Calculated properties

α-MoTe2, substitutional vanadium on the Mo site by HSE06 => shortest V–Te separation, defect charge 0 2.66 angstrom, vanadium displacement from the lattice site in the 0 charge state 0.05 angstrom, shortest V–Te separation, defect charge -1 2.67 angstrom, vanadium displacement from the lattice site in the -1 charge state 0.00 angstrom